Calculated properties

Crystal & Symmetry & Method & Magnetic moment [μB per atom] \\
\hline
PdHf$_7$O$_{16}$ & C2/c & DFT-r2SCAN & 0.00 \\
NaOH·H$_2$O & Pca2$_1$ & r2SCAN+rVV10 & 0.00 \\
TlRh$_{15}$(BO$_3$)$_{16}$ & R-3 & B3LYP & 0.00 \\
PbMgF$_6$ & R-3 & DFT-r2SCAN & 0.00 \\